Simulation summary

Compound; Theory; Remark; Result
ReSi deposited on SiGe(100); r2SCAN with HSE06 band edges; -; "barrier height ΦBn 0.96 eV; barrier height ΦBp 0.08 eV"
amorphous Si₀.₉B₀.₁O₁.₉₅ gate dielectric on 4H-SiC; r2SCAN with hybrid band edges; "a learned potential made the glass; this method failed a lab check: barrier for electrons"; electron barrier height 3.138 eV
Ba deposited on InP(100); r2SCAN with HSE06 band edges; "this method failed a lab check: a barrier's change between two contacts on one III–V crystal; this method failed a lab check: a barrier's change between two nitrides or other such compounds on Si or Ge"; "barrier height ΦBn 0.45 eV; barrier height ΦBp 0.89 eV"
rhombohedral Pt₂Te₃(0001) on top of orthorhombic SrSi₆N₈(010); r2SCAN+rVV10 with HSE06 band edges; this method failed a lab check: a barrier's change between two metals on one substrate; "barrier height ΦBn 2.66 eV; barrier height ΦBp 1.78 eV"